monoclinic CrMoO₆Sr₂ (C2/m, monoclinic) was studied in r2SCAN+U, where its maximum on-site magnetic moment equals 2.31 Bohr magnetons, its μ_0M_s equals 0.00 T and its FM stabilisation energy against the most favourable competing order equals -20 meV per magnetic atom.

Within r2SCAN, monoclinic Na₃Te₄U (P2/c, monoclinic) is found to have a maximum on-site magnetic moment of 1.73 Bohr magnetons, a μ_0M_s of 0.00 T and a FM stabilisation energy against the most favourable competing order of -33 meV per magnetic atom.

monoclinic CuLa₂Si₂ (C2/m, monoclinic) was studied in r2SCAN (remark: the magnetic order is undecided), where its maximum on-site magnetic moment equals 0.14 Bohr magnetons, its μ_0M_s equals 0.07 T, its absolute spin polarisation at the Fermi level equals 1 % and its FM stabilisation energy against the most favourable competing order equals 2 meV per magnetic atom.

Within r2SCAN+rVV10, tetragonal Ca₂LaN (P4/nmm, tetragonal) (remark: the magnetic order is undecided) is found to have a maximum on-site magnetic moment of 0.08 Bohr magnetons, a μ_0M_s of 0.05 T and an absolute spin polarisation at the Fermi level of 11 %.

tetragonal Ga₅NiU (P4/mmm, tetragonal) was studied in r2SCAN, where its maximum on-site magnetic moment equals 2.15 Bohr magnetons, its μ_0M_s equals 0.00 T, its absolute spin polarisation at the Fermi level equals 0.00 % and its FM stabilisation energy against the most favourable competing order equals -117 meV per magnetic atom.

Within HSE06, tetragonal CaFeLaO₄ (I4mm, tetragonal) is found to have a maximum on-site magnetic moment of 3.88 Bohr magnetons, a μ_0M_s of 0.00 T and a FM stabilisation energy against the most favourable competing order of -217 meV per magnetic atom.

monoclinic Cr₃KS₅ (C2/m, monoclinic) was studied in r2SCAN+rVV10, where its maximum on-site magnetic moment equals 2.74 Bohr magnetons, its μ_0M_s equals 0.00 T and its FM stabilisation energy against the most favourable competing order equals -20 meV per magnetic atom.

tetragonal MnPt₄ (I4/m, tetragonal) was studied in r2SCAN, where its maximum on-site magnetic moment equals 4.07 Bohr magnetons, its μ_0M_s equals 0.00 T, its absolute spin polarisation at the Fermi level equals 0.00 % and its FM stabilisation energy against the most favourable competing order equals -74 meV per magnetic atom.